Calculated properties

When Pt (Fm-3m) is calculated with LDA (remark: doubtful), the density of states within about 0.4 eV of the Fermi level is 1.488 states/eV per atom.